crystal, symmetry, case, functional, remark, total magnetic moment per atom [μB/atom]
orthorhombic NbV₃O₈, Cmmm, -, DFT (r2SCAN), -, 0.3
NiAs-type FeTe, -, -1% [0001] uniaxial strain, DFT (LDA), -, 1.0
hexagonal MnFeP, P6̄2m, -, SCAN, -, 1.5
NiPd2Zn, P4/mmm, -, DFT (PBE), doubtful, 0.1
Tl2AuNiBi2, Pna21, -, DFT (PBE), -, 0.0
hexagonal Gd₂O₃, P3̄m1, -4.5% axial strain along [11̄00] at fixed cross-section, DFT (r2SCAN), -, 2.8
La3TiAl2O9, Cmmm, "+1.6% biaxial strain in the (001) plane, other dimensions held", DFT (PBEsol), -, 0.1
orthorhombic CoPtNi, Imm2, -0.75% [100] uniaxial strain, DFT (LDA), -, 0.9
tetragonal LaYV₂O₆, P4/mmm, -, DFT (PBE), -, 0.3
trigonal MnVP₂, P3̄m1, -, DFT (PBE), -, 0.4
tetragonal CoO, P4₂/mmc, -, DFT (PBEsol), -, 0.2
FeO, P42/mmc, on the lattice of CuO, DFT (PBE), -, 1.4
hexagonal Sc₄FeAu₉Si₇, P6̄, -, DFT (PBE), -, 0.2
monoclinic FePb₂TaO₆, C2/m, -, PBEsol+U, -, 0.5
trigonal Ge₂VBiS₅, P3m1, under 6 GPa pressure, rVV10, -, 0.2
orthorhombic MnCoNi₂, Pmmm, -, DFT (PBE), -, 0.0